| Formula | Symmetry | System | Method | Remark | Result |
|---|---|---|---|---|---|
| monoclinic CsGaSe2 | C2/c | V(Ga)×, calculated in a cell of 32 atoms | HSE06 | - | calculated largest spacing between adjacent energy levels near the Fermi level 1.996 eV; calculated HOMO-LUMO energy gap ΔEHL 0.263 eV; total magnetic moment per cell 1 μ_B; highest spin moment of any atom 0.285 μ_B |
| trigonal calcium digermanide | P-3m1 | Hf(Ca) (7-fold site), sublattice concentration 1/12 | r2SCAN | - | density of states within about 0.4 eV of the Fermi energy 0.274 states/eV per atom |
| monoclinic In5P4Sb | Cm | - | SevenNet-0 (machine-learned potential) | - | bulk modulus 48 GPa |
| AgNO3 | P21212 | (001) surface, 10.2 Å film | LDA | - | ionisation energy 6.8 eV |
| SnGe3Si10 | R3m | P substituting for Si (site 7 of 10), 1 in 30 | r2SCAN | - | cell length a 3.932 Å; c-axis length 67.30 Å; mean dopant–neighbour distance over the 4 closest atoms 2.365 Å; change in cell volume per atom -0.486 % |
| orthorhombic F4MgPd(0 1 0) surface | Cmmm | d_slab = 6.7 Å | HISS | - | ionisation energy 9.2 eV |
| orthorhombic AgInMg2S4 | Fmm2 | - | MN12-SX | - | median energy of optical transitions 7.282 eV |
| orthorhombic Pb4S5Se2Sn4Te | Immm | - | r2SCAN | doubtful: the cell and its end members may not have kept one structure | alloy formation enthalpy from the Cmmm parent compounds Pb2Sn2SeTe3 and Pb2Sn2SeS3 21.21 meV atom⁻¹ |
| orthorhombic tungsten digermanide(0 0 1) surface | Pnma | d_slab = 8.5 Å | r2SCAN | - | average nearest-neighbor distance ⟨dNN⟩ 2.576 Å; height difference between the highest and lowest nuclei in the film 6.865 Å; shortest interatomic distance 2.519 Å |
| tetragonal NbSb4TaTi10 | I-42m | - | PET-MAD-S 1.6 (machine-learned potential) | - | isotropic shear modulus μ (Hill approximation) 45.41 GPa; Young's modulus E in the Hill approximation 121.1 GPa; highest Gamma-point phonon wavenumber of the calculated cell 305.5 cm⁻¹; alloy formation enthalpy from the P-4m2 parent compounds Ti5TaSb2 and Ti5NbSb2 -0.464 meV atom⁻¹; Poisson's ratio (Hill) 0.334; isotropic aggregate VP 4.999 km/s |
| rhombohedral MoTa4(10-11) surface | R-3m | d_slab = 11.5 Å | PBEsol | - | work function φ 3.7 eV |
| tetragonal CeNiSb2(1 0 1) surface | P4/nmm | d_slab = 11.8 Å | r2SCAN | - | density of states within about 0.2 eV of the Fermi energy 1.434 states/eV per atom |